- IrPt5Zr2 (Pbam), recoil-free γ-ray resonance absorption by iridium-193: DFT (r2SCAN) quadrupole splitting ΔE_Q of Ir -0.85 mm/s, EFG V_zz (Ir) -5.41 ×10²¹ V/m², η of the EFG at Ir 0.38